Calculated properties

Formula & Space group & Case & Functional & Remark & Net spin on the atom (in its Voronoi cell) [electrons] \\
\hline
ZrSiO4 & I41/amd & La on Zr's site next to La on Zr's site, charge -1, spin 1/2, about Cs symmetry, nucleus: La with 8 O at 2.27 to 2.49 Å, part of the defect, 2.39 Å from the atom with the most spin & r²SCAN on HSE06 geometries & - & 0.009 \\
Ge & - & Bi(Ge)-P(Ge) associate, at the measured lattice, charge +1, spin 1/2, about Cs symmetry, nucleus: Ge with 3 Ge at 2.43 Å and 1 Bi at 2.70 Å, 4.48 Å from the atom with the most spin & r²SCAN on HSE06 geometries & this charge is never the stable one & 0.068 \\
m-ZrO2 & - & F(O)-Nb(Zr) associate, charge +1, spin 1/2, on the O site with 3 Zr at a mean 2.09 Å, about C1 symmetry, nucleus: F with 2 Zr at 2.15 to 2.28 Å and 1 Nb at 2.23 Å, part of the defect, 2.23 Å from the atom with the most spin & r²SCAN on HSE06 geometries & - & 0.034 \\
ordered Hf0.5Zr0.5O2 & Pc, no. 7 & Al(Hf)-W(Hf) associate, polar orthorhombic phase, Hf and Zr in alternate (001) planes, charge 0, spin 1/2, about C1 symmetry, nucleus: Al with 6 O at 1.89 to 2.13 Å, part of the defect, 3.76 Å from the atom with the most spin & PBEsol on HSE06 geometries & - & 0.000 \\
monoclinic HfO2 & P2_1/c, no. 14 & Zr(Hf)-H(i) associate, charge 0, spin 1/2, about C1 symmetry, nucleus: Hf with 7 O at 2.06 to 2.25 Å, 3.23 Å from the atom with the most spin & r²SCAN on HSE06 geometries & this charge is never the stable one & 0.094 \\
4H-SiC & - & Ir(Si) center, 4H polytype, charge -2, spin 3/2, on the hexagonal site of Si, about C3v symmetry, nucleus: Ir with 4 C at 2.06 to 2.08 Å, part of the defect and with the most spin & PBEsol on HSE06 geometries & - & 1.022 \\
diamond cubic Si & Fd-3m & Se on Si's site next to interstitial H, charge 0, spin 1/2, about C3v symmetry, nucleus: Si with 4 Si at 2.36 Å, 5.86 Å from the atom with the most spin, mean of 6 alike & PBEsol on HSE06 geometries & the cell is far too small for this state & 0.008 \\
α-Al2O3 & R-3c & Ca on Al's site next to Ge on Al's site, charge +1, spin 1/2, about C1 symmetry, nucleus: Al with 6 O at 1.80 to 2.01 Å, 1.99 Å from the atom with the most spin & PBEsol on HSE06 geometries & - & -0.005 \\
InGaZnO4 & P2/m & Al on Zn's site next to Li on Zn's site, Ga and Zn ordered in rows, charge +1, spin 1/2, about C1 symmetry, nucleus: Ga with 5 O at 1.87 to 2.12 Å, 1.92 Å from the atom with the most spin & DD-PBE0 on HSE06 geometries & - & -0.011 \\
hafnon (HfSiO4) & - & Y(Hf) center, charge 0, spin 1/2, about C1 symmetry, nucleus: Y with 8 O at 2.21 to 2.39 Å, part of the defect, 4.8 Å from the atom with the most spin & PBEsol on HSE06 geometries & the defect's images may have set the spin's place & 0.002 \\
zinc-blende GaAs & F-43m & N on As's site next to O on As's site, charge 0, spin 1/2, about Cs symmetry, nucleus: Ga with 1 N at 2.07 Å and 2 As at 2.55 Å, with the most spin & DD-PBE0 on HSE06 geometries & this charge is never the stable one & 0.371 \\
C & Fd-3m, no. 227 & Ru(C) center, charge -1, spin 1/2, about C3v symmetry, nucleus: C with 4 C at 1.52 to 1.55 Å, 4.03 Å from the atom with the most spin, mean of 3 alike & r²SCAN on HSE06 geometries & - & 0.011 \\